DFT results

Crystal	Space group	Case	Theory	Result
Ga3AlN3P	Pm	-	PET-MAD-S 1.6 (machine-learned potential)	average volume per atom 13 Å^3/atom
O	P41212	at 6 GPa	SCAN+rVV10	net magnetization 1.0 Bohr magnetons per atom